Calculated properties

4H-carborundum, N–vacancy defect pair (NC–VC), C h site and C k site, spin polarization 0 μB at q=+3, 1 μB at q=+2, metastable atomic arrangement at q=+2 / HSE06 (remark: the pair isn't bound at some charges; such energies were too low in their lab check) / vertical emission energy if radiative (electron capture at charge +3): 1.41 eV / vertical photoionization energy (electron release from charge +2): 2.60 eV / vertical emission energy if radiative (hole capture at charge +2): 0.54 eV / vertical photoionization energy (hole release from charge +3): 1.73 eV
β-gallia (#12), Re-on-Ga substitution (ReGa), Ga site surrounded by 6 O atoms averaging 2.00 Å away, m_tot(q = +3) = 1 μB, m_tot(q = +2) = 2 μB / r²SCAN (remark: such energies were too low in their lab check) / vertical emission energy if radiative (electron capture at charge +3): 1.62 eV
monoclinic hafnium dioxide, S–H defect pair (S_O–H_i), O site surrounded by 3 Hf atoms averaging 2.08 Å away, m_tot(q = +3) = 0 μB, m_tot(q = +2) = 1 μB / DD-r²SCAN (remark: it has rearranged away from the named sites; a lower electronic state was found; one charge is never the lowest (negative U); such values missed their lab check) / vertical emission energy if radiative (electron capture at charge +3): 1.51 eV / vertical photoionization energy (electron release from charge +2): 6.42 eV